DFT results

Within DD-PBE0 on HSE06 geometries, the point defect Rhᵢ in GaN (charge +2, spin 1/2, about Cs symmetry, nucleus: Ga with 4 N at 1.82 to 2.11 Å and 1 Rh at 2.30 Å, 2.3 Å from the atom with the most spin, mean of 2 alike) is found to have a quadrupole coupling eQVzz/h of ⁶⁹Ga of -66.5 MHz and a net spin on the atom (in its Voronoi cell) of -0.003 electrons.